First-principles data

cubic MoC (Fm-3m), no spin by r²SCAN → formation energy 0.2 eV/atom [experimental value: MoC (phase not stated): formation enthalpy -2 kcal/mol (298 K)]
Hf$_{2}$CoPd (C2/m) by r²SCAN → formation energy -0.5 eV/atom
Sc$_{2}$TiN$_{3}$ (I4/mmm) by r2SCAN+rVV10 → formation energy -2.2 eV/atom
AgI (F-43m) by r2SCAN+rVV10 → formation energy -0.2 eV/atom [experimental value: formation enthalpy -14.91 kcal/mol (zinc blende (γ))]